Calculated properties

1. gaseous SiF3(O2CH)⁻, doublet, anion of: trifluoro(formato)silane: ωB97X-D3(BJ) zero-point energy correction 0.875 eV, harmonic wavenumber of the lowest-frequency vibration 83 cm-1, ω_max (harmonic) 2975 cm-1
2. amorphous Al2O3 surface at a coverage of 7.2 OH per nm², C atom (bonded to 2 H, C and Si) of intact adsorbed Si(nPr)Cl3, coverage 0.90 per nm²: r²SCAN ΔSCF on r²SCAN+rVV10 geometries (remark: its lab check passed, but had no case like this; one small patch, and a learned potential made the glass; the surface is metastable, as it has a lower form; at best metastable, as a reacted form is lower; a bond of the surface opens) C 1s BE (vs. E_vac of the adsorbate-free surface, one-point calibration to experiment) 289.28 eV
3. ordered Hf0.5Zr0.5O2 (Pc, No. 7), substitutional gallium impurity at the hafnium site (Ga_Hf), net spin 2 μB at charge +1 and 1 μB at charge 0, in a metastable form at charge 0: HISS (remark: the same atoms are lower as another defect; such values missed their lab check) 0 K emission peak width (FWHM) for capture of a CBM electron by the +1 charge state 0.53 eV
4. one Ir adatom on strained Cu(111) (εxx = εyy = +1.5%): r²SCAN+rVV10 (remark: not checked against measurements; functionals disagree on its spin) adatom migration barrier for hopping in the most favourable direction 0.020 eV
5. an isolated pair of neutral La and Hg atoms, lowest electronic state found, positive if the Hg end is positive: scalar-relativistic r²SCAN electric dipole moment μ(r = 0.9 Å) 0.96 D, electric dipole moment μ(r = 1 Å) -1.38 D, electric dipole moment μ(r = 1.1 Å) -3.07 D, electric dipole moment μ(r = 1.2 Å) -4.66 D, electric dipole moment μ(r = 1.3 Å) -5.85 D, electric dipole moment μ(r = 1.4 Å) -6.68 D
6. Ru(dmbd)(CO)3 adsorbed on Ru(10-11), dmbd: 2,3-dimethylbutadiene: detailed balance with unit sticking on rev-vdW-DF2 (remark: this method missed its lab check on binding energies; some starts fell apart, so it may be short-lived) lg(k_des/s⁻¹) at T = 200 °C -27.5, lg(k_des/s⁻¹) at T = 300 °C -19.1, lg(k_des/s⁻¹) at T = 400 °C -13.3
7. Pb1 Se1 (Fm-3m, No. 225), (111) CTB centred on a cation layer, repeated every 28 Å: HSE06 on r²SCAN geometries (remark: not checked against measurements; a shift away from the gap comes only from the repetition) computed BGN -0.035 eV, valence band maximum relative to that of the perfect crystal -0.050 eV, CBM shift relative to the perfect crystal -0.015 eV
8. the gas-phase reaction HF + cyclo[OSiH2OSiH2OSiH2OSiH2] → HOSiH2OSiH2OSiH2OSiH2F, second reactant: a molecular model of a siloxane ring of four Si; surface modeled: silica: PW6B95-D3(BJ)//ωB97X-D3(BJ) (remark: not checked against measurements) ΔrH(298 K) -41.7 kJ mol⁻¹
9. a-In–Ga–Zn–O with cation ratio In:Ga:Zn = 1:1:2, In atom (bonded to 6 O at 2.06 to 2.44 Å), defect-free, quenched sample 4: LAK on r²SCAN geometries (remark: such values missed their lab check, which had only other elements; a learned potential made the glass) ¹¹⁵In quadrupolar coupling constant C_Q 209 MHz
10. OSiO adsorbate on RuAl(100), Al-terminated: rev-vdW-DF2 net QTAIM charge on the adsorbate -1.74 e, Δφ on adsorption at 1.07 nm² per adsorbate 1.22 eV, ω_max of the adsorbate (harmonic) 870 cm-1
11. gas-phase reaction NO → N + O: a collision-limit estimate on r²SCAN-D4//PBE0-D3(BJ) with Lindemann falloff (remark: not checked against measurements) log₁₀ kub (s⁻¹), upper bound at T = 300 °C and p(N2) = 100 Pa -49.8
12. LiF(100) slab, reaction Li* + F* + Ga(NMe2)3(g) → Li(NMe2)* + GaF(NMe2)2(g) at a top Li atom (originally bonded to 5 F), 1.18 nm² cell: r²SCAN+rVV10 (remark: not checked against measurements) energy of reaction for ligand uptake 2.25 eV